Simulation summary

We ran r²SCAN on Pd11SiIn4 in Cm, #8 (close dopant pair) and found that its DOS within ~0.4 eV of E_F is 0.347 states/eV per atom.

We ran r2SCAN+SOC on a neutral Bi antisite on the Rh site (BiRh) in Ti4RhBi2 in C2/c, #15 (28 atoms/cell) and found that its DOS within ~0.4 eV of E_F is 1.007 states/eV per atom.

We ran LDA on a neutral In vacancy defect (VIn) in ScPd5In2 in I4/mmm, #139 (32 atoms/cell) and found that its DOS within ~0.4 eV of E_F is 0.394 states/eV per atom.

When V6CrFe in P4/mmm, #123 is calculated with WC, the DOS within ~0.4 eV of E_F is 1.065 states/eV per atom.

We ran r2SCAN+rVV10 on Ge2Si5C5Sn2 in R3m, #160 and found that its DOS within ~0.4 eV of E_F is 0.124 states/eV per atom.

When ScHf2Zn9 in C2/m is calculated with HSE06, the DOS within ~0.4 eV of E_F is 0.490 states/eV per atom.

We ran vdW-DF2 on V5InBC in Imm2, #44 and found that its DOS within ~0.4 eV of E_F is 0.703 states/eV per atom and its energy of mixing ΔE_mix (reference states: V5InC2 and V5InB2, both in space group Immm) is -5.557 meV per atom.

We ran r²SCAN on an Au dopant on a Pt site (AuPt) (site 1 of 2) in D024 TiPt3 (2.78% Au doping) and found that its DOS within ~0.4 eV of E_F is 0.520 states/eV per atom.

When a Sn dopant on a Sb site (SnSb) in Sr3Pd4Bi2Sb2 in P-3m1, #164 (16.7% Sn doping) is calculated with MS1, the DOS within ~0.4 eV of E_F is 0.395 states/eV per atom.

We ran r²SCAN on an O dopant on a N site (ON) (site 1 of 7) in Hf3Ti4N7 in R3m, #160 (4.76% O doping) and found that its DOS within ~0.4 eV of E_F is 0.381 states/eV per atom.

We ran HSE06 on a neutral Ti vacancy defect (VTi) in Ti2Cr2GaS8 in Imm2, #44 (26 atoms/cell) and found that its DOS within ~0.4 eV of E_F is 0.025 states/eV per atom, its degree of spin polarisation around E_F is 73.73 %, its total magnetization of the cell is 10 Bohr magnetons and its maximum site-projected spin moment is 2.922 Bohr magnetons.

We ran r²SCAN on La6RuIr2Rh in R3, #146 and found that its DOS within ~0.4 eV of E_F is 0.535 states/eV per atom.

When an As dopant on a W site (AsW) in W2B (ditungsten boride) in I4/mcm, #140 (1 out of 16) is calculated with r²SCAN, the DOS within ~0.4 eV of E_F is 0.469 states/eV per atom.

We ran r²SCAN on a Lu dopant on an Y site (LuY) in MgY2Cu2 in P4/mbm, #127 (12.5% Lu doping) and found that its DOS within ~0.4 eV of E_F is 0.819 states/eV per atom.

We ran GAM on a Sc dopant on a Pt site (ScPt) in Pt2CuAl in P4/mmm, #123 (1 out of 16) and found that its DOS within ~0.4 eV of E_F is 0.328 states/eV per atom.

We ran r2SCAN+SOC on an In dopant on a Ge site (InGe) in W3Mo2Ge2Si8 in C2/m, #12 (1 out of 6) and found that its DOS within ~0.4 eV of E_F is 0.168 states/eV per atom.